Computed values

| Formula | Symmetry | System | Method | Remark | Result |
|---|---|---|---|---|---|
| BaCuAs | P-6m2 | conduction electrons | r2SCAN + spin-orbit coupling | The undoped crystal's own electrons and holes change the coefficient by 10 μV/K or more up to 10¹⁹ per cm³ at 300 K, up to 10²⁰ at 600 K and up to 10²¹ at 900 K, and the second set's often at heavier doping and lower temperature too. Those values, of which some even have their sign reversed, hang on the gap, and on giving electrons and holes the same relaxation time. r2SCAN usually makes a gap too narrow. HSE06 gives these bands a gap of 0.55 eV | (S²σ/τ)_max at T = 300 K 46 ×10¹⁰ W/(m K² s); (S²σ/τ)_max at T = 600 K 81 ×10¹⁰ W/(m K² s); (S²σ/τ)_max at T = 900 K 87 ×10¹⁰ W/(m K² s) |
| Ag2CdGeTe4 | I-4 | electrons | HSE06 + spin-orbit coupling | - | maximum S²σ/τ at 300 K for abs(S) ≥ 100 μV/K 3.2 ×10¹⁰ W/(m K² s) |
| In3SiF7 | Cm | electrons | HSE06 + spin-orbit coupling | - | (S²σ/τ)_max at T = 300 K 6.5 ×10¹⁰ W/(m K² s); (S²σ/τ)_max at T = 600 K 16 ×10¹⁰ W/(m K² s); (S²σ/τ)_max at T = 900 K 27 ×10¹⁰ W/(m K² s) |
| LaYO2(O2) | Cm | electrons | HSE06 + spin-orbit coupling | - | (S²σ/τ)_max at T = 300 K 22 ×10¹⁰ W/(m K² s); (S²σ/τ)_max at T = 600 K 52 ×10¹⁰ W/(m K² s); (S²σ/τ)_max at T = 900 K 65 ×10¹⁰ W/(m K² s) |
| TaSbO₅ | C2/c | conduction electrons | HSE06 + spin-orbit coupling | - | (S²σ/τ)_max at T = 300 K 7.0 ×10¹⁰ W/(m K² s); (S²σ/τ)_max at T = 600 K 20 ×10¹⁰ W/(m K² s); (S²σ/τ)_max at T = 900 K 36 ×10¹⁰ W/(m K² s) |
| PbZr₃O₇ | P2₁/m | conduction electrons | r2SCAN + spin-orbit coupling | - | (S²σ/τ)_max at T = 300 K 4.3 ×10¹⁰ W/(m K² s); (S²σ/τ)_max at T = 600 K 8.3 ×10¹⁰ W/(m K² s); (S²σ/τ)_max at T = 900 K 11 ×10¹⁰ W/(m K² s) |
| HfCoAs | Pnma | valence-band holes | HSE06 + spin-orbit coupling | - | (S²σ/τ)_max at T = 300 K 8.8 ×10¹⁰ W/(m K² s); (S²σ/τ)_max at T = 600 K 12 ×10¹⁰ W/(m K² s); (S²σ/τ)_max at T = 900 K 6.4 ×10¹⁰ W/(m K² s) |
| AgSbF6 | Ia-3 | electrons | HSE06 + spin-orbit coupling | - | (S²σ/τ)_max at T = 300 K 3.2 ×10¹⁰ W/(m K² s); (S²σ/τ)_max at T = 600 K 8.6 ×10¹⁰ W/(m K² s); (S²σ/τ)_max at T = 900 K 16 ×10¹⁰ W/(m K² s) |